Q: What does r2SCAN+rVV10 give for ordered TlI₀.₅Cl₀.₅ in P4/mmm?
A: The magnetic moment per atom is 0.0 μ_B/atom.

Task: estimate the r2SCAN+rVV10 result for ordered BSe₀.₅S₀.₅ in P2/m.
Answer: magnetic moment per atom 0.0 μ_B/atom

Task: estimate the r2SCAN+rVV10 result for As₆BiK₃Se₁₂ in P3̄.
Answer: magnetic moment per atom 0.0 μ_B/atom

Task: estimate the r2SCAN+rVV10 result for CsTe₂Zr in R3̄m.
Answer: magnetic moment per atom 0.1 μ_B/atom

Task: estimate the r2SCAN+rVV10 result for BaGa2GeSe6 in P1.
Answer: magnetic moment per atom 0.0 μ_B/atom

Q: What does r²SCAN give for As₄Mo₅ in I4/m?
A: The magnetic moment per atom is 0.0 μ_B/atom.

Task: estimate the r²SCAN result for AlO₆Sc₃ in R3̄.
Answer: magnetic moment per atom 0.0 μ_B/atom

Q: What does r2SCAN+rVV10 give for AuSe₂Y in Pnma?
A: The magnetic moment per atom is 0.0 μ_B/atom.